Relaxed structures from a DFT study of N2H4 adsorbed on Rh(100)

They can include metastable forms and reference structures, such as a clean host or a free molecule. Learned potentials proposed many of the starting structures, and made any amorphous part.

A slab (H4N2Rh80), relaxed in rev-vdW-DF2 with the first 48 atoms held:
86
Lattice="10.7803 0 0 0 10.7803 0 0 0 22.5" pbc="T T F"
Rh 0 0 6
Rh 2.695 0 6
Rh 5.39 0 6
Rh 8.085 0 6
Rh 0 2.695 6
Rh 2.695 2.695 6
Rh 5.39 2.695 6
Rh 8.085 2.695 6
Rh 0 5.39 6
Rh 2.695 5.39 6
Rh 5.39 5.39 6
Rh 8.085 5.39 6
Rh 0 8.085 6
Rh 2.695 8.085 6
Rh 5.39 8.085 6
Rh 8.085 8.085 6
Rh 1.347 1.347 7.906
Rh 4.043 1.347 7.906
Rh 6.738 1.347 7.906
Rh 9.433 1.347 7.906
Rh 1.347 4.043 7.906
Rh 4.043 4.043 7.906
Rh 6.738 4.043 7.906
Rh 9.433 4.043 7.906
Rh 1.347 6.738 7.906
Rh 4.043 6.738 7.906
Rh 6.738 6.738 7.906
Rh 9.433 6.738 7.906
Rh 1.347 9.433 7.906
Rh 4.043 9.433 7.906
Rh 6.738 9.433 7.906
Rh 9.433 9.433 7.906
Rh 0 0 9.811
Rh 2.695 0 9.811
Rh 5.39 0 9.811
Rh 8.085 0 9.811
Rh 0 2.695 9.811
Rh 2.695 2.695 9.811
Rh 5.39 2.695 9.811
Rh 8.085 2.695 9.811
Rh 0 5.39 9.811
Rh 2.695 5.39 9.811
Rh 5.39 5.39 9.811
Rh 8.085 5.39 9.811
Rh 0 8.085 9.811
Rh 2.695 8.085 9.811
Rh 5.39 8.085 9.811
Rh 8.085 8.085 9.811
Rh 1.347 1.344 11.731
Rh 6.738 1.349 11.731
Rh 9.432 1.346 11.731
Rh 4.044 1.351 11.731
Rh 1.353 4.049 11.739
Rh 6.733 4.039 11.73
Rh 9.43 4.035 11.726
Rh 4.028 4.059 11.748
Rh 1.349 6.736 11.746
Rh 4.041 6.739 11.746
Rh 6.738 6.737 11.73
Rh 9.432 6.738 11.73
Rh 1.362 9.417 11.748
Rh 4.037 9.426 11.739
Rh 6.74 9.44 11.726
Rh 9.437 9.437 11.73
Rh 10.762 5.386 13.537
Rh 5.408 8.089 13.537
Rh 2.695 0.016 13.554
Rh 5.393 0.002 13.557
Rh 8.085 -0.001 13.556
Rh 10.778 0 13.559
Rh 2.695 2.679 13.554
Rh 5.392 2.695 13.559
Rh 8.085 2.696 13.556
Rh 10.778 2.693 13.557
Rh 5.402 5.393 13.552
Rh 8.083 5.389 13.553
Rh 8.087 8.086 13.552
Rh 10.769 8.082 13.552
Rh 2.703 5.322 13.651
Rh 2.687 8.153 13.651
N 2.462 6.05 15.665
N 2.93 7.427 15.665
H 1.437 6.07 15.78
H 3.955 7.407 15.778
H 2.895 5.497 16.417
H 2.499 7.979 16.417

A slab (H4N2Rh80), relaxed in rev-vdW-DF2 with the first 48 atoms held:
86
Lattice="10.7803 0 0 0 10.7803 0 0 0 22.5" pbc="T T F"
Rh 0 0 6
Rh 2.695 0 6
Rh 5.39 0 6
Rh 8.085 0 6
Rh 0 2.695 6
Rh 2.695 2.695 6
Rh 5.39 2.695 6
Rh 8.085 2.695 6
Rh 0 5.39 6
Rh 2.695 5.39 6
Rh 5.39 5.39 6
Rh 8.085 5.39 6
Rh 0 8.085 6
Rh 2.695 8.085 6
Rh 5.39 8.085 6
Rh 8.085 8.085 6
Rh 1.347 1.347 7.906
Rh 4.043 1.347 7.906
Rh 6.738 1.347 7.906
Rh 9.433 1.347 7.906
Rh 1.347 4.043 7.906
Rh 4.043 4.043 7.906
Rh 6.738 4.043 7.906
Rh 9.433 4.043 7.906
Rh 1.347 6.738 7.906
Rh 4.043 6.738 7.906
Rh 6.738 6.738 7.906
Rh 9.433 6.738 7.906
Rh 1.347 9.433 7.906
Rh 4.043 9.433 7.906
Rh 6.738 9.433 7.906
Rh 9.433 9.433 7.906
Rh 0 0 9.811
Rh 2.695 0 9.811
Rh 5.39 0 9.811
Rh 8.085 0 9.811
Rh 0 2.695 9.811
Rh 2.695 2.695 9.811
Rh 5.39 2.695 9.811
Rh 8.085 2.695 9.811
Rh 0 5.39 9.811
Rh 2.695 5.39 9.811
Rh 5.39 5.39 9.811
Rh 8.085 5.39 9.811
Rh 0 8.085 9.811
Rh 2.695 8.085 9.811
Rh 5.39 8.085 9.811
Rh 8.085 8.085 9.811
Rh 1.353 1.343 11.743
Rh 4.038 1.344 11.741
Rh 6.736 1.349 11.734
Rh 9.434 1.349 11.732
Rh 1.345 4.042 11.733
Rh 4.044 4.042 11.733
Rh 6.739 4.044 11.734
Rh 9.43 4.044 11.733
Rh 1.345 6.739 11.733
Rh 4.044 6.739 11.733
Rh 6.739 6.737 11.734
Rh 9.43 6.736 11.733
Rh 1.353 9.438 11.743
Rh 4.038 9.437 11.741
Rh 6.736 9.431 11.734
Rh 9.434 9.431 11.732
Rh 5.394 0 13.549
Rh 2.695 2.705 13.547
Rh 2.695 8.076 13.547
Rh 8.083 0 13.552
Rh 10.769 0 13.552
Rh 0 2.695 13.556
Rh 5.389 2.696 13.557
Rh 8.086 2.693 13.558
Rh 0 5.39 13.557
Rh 2.695 5.39 13.553
Rh 5.389 5.39 13.558
Rh 8.085 5.39 13.558
Rh 0 8.086 13.556
Rh 5.389 8.085 13.557
Rh 8.086 8.087 13.558
Rh 2.697 0 13.66
N 2.68 0.002 15.772
H 0.887 0.805 16.121
H 3.195 0.83 16.095
H 0.9 9.95 16.121
H 3.209 9.964 16.096
N 1.412 10.772 16.479

A slab (H4N2Rh80), relaxed in rev-vdW-DF2 with the first 48 atoms held:
86
Lattice="10.7803 0 0 0 10.7803 0 0 0 22.5" pbc="T T F"
Rh 0 0 6
Rh 2.695 0 6
Rh 5.39 0 6
Rh 8.085 0 6
Rh 0 2.695 6
Rh 2.695 2.695 6
Rh 5.39 2.695 6
Rh 8.085 2.695 6
Rh 0 5.39 6
Rh 2.695 5.39 6
Rh 5.39 5.39 6
Rh 8.085 5.39 6
Rh 0 8.085 6
Rh 2.695 8.085 6
Rh 5.39 8.085 6
Rh 8.085 8.085 6
Rh 1.347 1.347 7.906
Rh 4.043 1.347 7.906
Rh 6.738 1.347 7.906
Rh 9.433 1.347 7.906
Rh 1.347 4.043 7.906
Rh 4.043 4.043 7.906
Rh 6.738 4.043 7.906
Rh 9.433 4.043 7.906
Rh 1.347 6.738 7.906
Rh 4.043 6.738 7.906
Rh 6.738 6.738 7.906
Rh 9.433 6.738 7.906
Rh 1.347 9.433 7.906
Rh 4.043 9.433 7.906
Rh 6.738 9.433 7.906
Rh 9.433 9.433 7.906
Rh 0 0 9.811
Rh 2.695 0 9.811
Rh 5.39 0 9.811
Rh 8.085 0 9.811
Rh 0 2.695 9.811
Rh 2.695 2.695 9.811
Rh 5.39 2.695 9.811
Rh 8.085 2.695 9.811
Rh 0 5.39 9.811
Rh 2.695 5.39 9.811
Rh 5.39 5.39 9.811
Rh 8.085 5.39 9.811
Rh 0 8.085 9.811
Rh 2.695 8.085 9.811
Rh 5.39 8.085 9.811
Rh 8.085 8.085 9.811
Rh 1.347 1.349 11.733
Rh 4.043 1.349 11.733
Rh 6.742 1.343 11.741
Rh 9.428 1.343 11.741
Rh 1.349 4.043 11.734
Rh 4.042 4.044 11.734
Rh 6.736 4.04 11.734
Rh 9.434 4.04 11.734
Rh 1.349 6.735 11.733
Rh 4.041 6.735 11.733
Rh 6.736 6.739 11.732
Rh 9.434 6.738 11.732
Rh 1.346 9.431 11.733
Rh 4.044 9.431 11.734
Rh 6.743 9.439 11.743
Rh 9.428 9.438 11.743
Rh 0.01 -0.001 13.547
Rh 5.381 0 13.547
Rh 8.085 2.699 13.549
Rh 2.695 -0.001 13.553
Rh 0 2.694 13.557
Rh 2.695 2.694 13.558
Rh 5.39 2.694 13.557
Rh 2.695 5.39 13.558
Rh 5.392 5.391 13.558
Rh 8.085 5.388 13.552
Rh 10.779 5.391 13.558
Rh 0 8.086 13.555
Rh 2.695 8.086 13.557
Rh 5.391 8.086 13.556
Rh 8.085 8.073 13.552
Rh 8.085 0.002 13.66
N 8.087 10.767 15.773
H 7.239 0.468 16.097
H 8.884 0.547 16.096
H 7.355 8.944 16.125
H 8.988 9.02 16.116
N 8.149 9.499 16.479
